## amorphous InGaZnO4, O atom (neighbours Ga at 1.84 Å (which has 4 O), Zn at 1.93 Å (4 O), Zn at 2.05 Å (4 O), Zn at 2.27 Å (6 O)), defect-free, quenched sample 7, 1 eV broadening, energy scale calibrated to ZnO's measured peak
r²SCAN with half a core hole results
remark: not checked against measurements; a learned potential made the glass
peak cross-section of the O K-edge absorption (1st of 2 peaks): 1.42 Mb
peak cross-section of the O K-edge absorption (2nd of 2 peaks): 0.70 Mb

## bare ruthenium(0001), reaction HfI4 → HfI3* + I* at a full inhibitor layer of aniline (bound by aniline → C6H6N* + ½ H2; 1.9 per nm²), 1.57 nm² cell, gas at 10 Pa
transition-state theory on optB88-vdW//r²SCAN+rVV10 results
remark: not checked against measurements; an unconfirmed saddle; the inhibitors move aside, over an unknown barrier; with estimated vibrations
log10 of the net rate per site in s⁻¹, ignoring competing reactions (150 °C): 4.0
log10 of the net rate per site in s⁻¹, ignoring competing reactions (250 °C): 3.9
log10 of the net rate per site in s⁻¹, ignoring competing reactions (350 °C): 3.9

## amorphous indium gallium oxide with an atomic In:Ga ratio of 2:1, H on metal at an O vacancy holding two H (charge 0)
r²SCAN results
remark: such values missed their lab check, which had only other elements; a learned potential made the glass
size of the quadrupole coupling C_Q of ²H (mean over 4 sites): 0.041 MHz
size of the quadrupole coupling C_Q of ²H (lowest of 4 sites): 0.030 MHz
size of the quadrupole coupling C_Q of ²H (highest of 4 sites): 0.054 MHz
scatter (1σ) of the size of the quadrupole coupling C_Q of ²H (over 4 sites): 0.010 MHz

## gaseous SnCl2Br⁺, singlet, cation of: bromodichlorotin
ωB97X-D3(BJ) results
Sn-Cl distance (center to ligand): 2.220 Å
Sn-Br distance: 2.350 Å
Br-Sn-Cl angle: 121 degrees
Cl-Sn-Cl angle: 117 degrees

## solid Y(C5HMe4)3 (C5HMe4 has SMILES Cc1c(C)c(C)[cH-]c1C), molecular crystal, space group R-3, 2 formula units per primitive cell
r²SCAN-D4//rev-vdW-DF2 results
remark: the same calculation in rev-vdW-DF2 missed its lab check on differences between like compounds
static sublimation energy (no vibrations): 133.2 kJ/mol
sublimation enthalpy at 298 K: 128.9 kJ/mol
D4 dispersion part of the static sublimation energy: 90.7 kJ/mol

## cubic ScAl3 (space group Pm-3m), copper on the scandium site (Cu_Sc)
GGA-PBEsol results
remark: not checked against measurements
formation energy relative to that of Cu's most stable site (extreme Al-rich limit, where a native defect costs no energy): 0.00 eV
formation energy relative to that of Cu's most stable site (extreme Sc-rich limit, where a native defect costs no energy): 3.33 eV
formation energy relative to that of Cu's most stable site (chemical potentials midway between their two extremes): 1.64 eV

## free-standing (001) slab of polar orthorhombic (Pca21) HfO2 with 6 cation layers, polar axis c, 1×2 cell, with 2 × (OH⁻ added on the positive face and H⁺ added on the negative face) per 52 Å² cell
one-shot HSE06 on r²SCAN+rVV10 orbitals and geometries results
remark: not checked against measurements; sensitive to the arrangement of H; the k-mesh can miss a band edge
electron affinity (from the bulk band edge, polarization's positive face): 1.36 eV
electron affinity (from the bulk band edge, polarization's negative face): 0.28 eV

## clean (111) surface of rhodium, O atom (in O3Ru; bonded to Ru) of reacted RuO4 (split into O3Ru (on Rh) and O (on Rh)), coverage 1.01 per nm²
PBEsol ΔSCF on r²SCAN+rVV10 geometries results
remark: its lab check passed, but had no case like this; other products may be lower
core-level O 1s binding energy (from the Fermi level, calibrated to one measured line): 529.51 eV

## O_i in a-In-Ga-O (In:Ga = 1:2), at a site where it rests at charge 0 as a peroxide ion, with O bonded to Ga at 1.90 Å, Ga at 2.05 Å, and O bonded to Ga at 1.97 Å, Ga at 2.01 Å
DD-PBE0 results
remark: a learned potential made the glass; not checked against measurements, and a related check on crystals missed; a single hole may be bound too weakly; one site in one model; includes a lasting rearrangement of the glass
transition level below conduction band (0/-1): 1.31 eV
transition level above valence band (0/-1): 2.77 eV

## TiCl4 adsorbate on Al-terminated γ-TiAl (110)
RPBE//rev-vdW-DF2 results
remark: the same calculation in rev-vdW-DF2 missed its lab check
adsorption energy (negative if bound): -1.27 eV
formation energy (against Ti(s), HCl(g) and H2(g)): -5.94 eV

## clean (0001) surface of the β polymorph of Si3N4, band of the umbrella of CH3 bonded to C (mixed with the wag of CH2 bonded to C and N; 6 modes per cell) at the reacting site after the step Hf(NEtMe)4 → Hf(NEtMe)3* + NEtMe*, 1.5 nm² cell
GGA-PBEsol results
remark: not checked against measurements; the product may have lower forms; rough, from few k-points
infrared intensity (per cell, summed over both in-plane directions): 100 km/mol

## gas-phase reaction NbCl4 → NbCl3 + Cl
PBE0-D3(BJ) results
Nb-Cl distance to the leaving ligand in the reactant: 2.266 Å
total Wiberg-Mayer bond order to the leaving ligand: 1.05
relaxed force constant of the bond that breaks: 267 N/m
Bader charge on the leaving ligand in the reactant: -0.53 e
electronic dissociation energy to unrelaxed fragments: 437 kJ/mol

## Er-doped wurtzite GaN with Er on 16.7% of cation sites, stress-free, one quasi-random Ga40Er8N48 cell, single domain
HSE results
remark: not checked against measurements
piezoelectric constant e33: 1.27 C/m²
piezoelectric constant e31: -0.52 C/m²
piezoelectric constant e15: -0.30 C/m²
piezoelectric constant e31,f of a clamped film: -1.02 C/m²

## atomic I adsorbed on Si/Ti-terminated C54-TiSi2(131) (axes a < b < c)
rev-vdW-DF2 results
zero-point energy change on adsorption: 0.01 eV
net Bader charge on the adsorbate: -0.49 e
work function change on adsorption (one adsorbate per 1.11 nm²): 0.49 eV
highest harmonic wavenumber of the adsorbate: 132 cm-1

## amorphous indium zinc oxide with an atomic In:Zn ratio of 5:1, In atom (bonded to 5 O; to 6 O without the defect; 2.76 Å from the defect) at an O vacancy holding one H (charge +1; as H on metal; the missing O was bonded to 4 In and 1 Zn; nearest metals Zn at 1.9 Å, In at 2.4 Å, In at 2.6 Å, In at 2.8 Å and In at 2.8 Å)
r²SCAN results
remark: such values missed their lab check, which had only other elements; a learned potential made the glass
quadrupole coupling C_Q of ¹¹⁵In: 218 MHz
field-gradient asymmetry η: 0.86

## the aqueous cleavage of the Si-N bond of Si(NH2)2F-NH2 (a cluster model of silicon nitride) by OH⁻, 3 further explicit waters, etchant at 1 mol/L, associative path
B3LYP-D4/C-PCM results
remark: this method missed its lab check; ωB97M-V's Si-N barriers are far below those from measured etch rates
Gibbs energy rise at 25 °C (between the two points that set ωB97M-V's barrier): 64.8 kJ/mol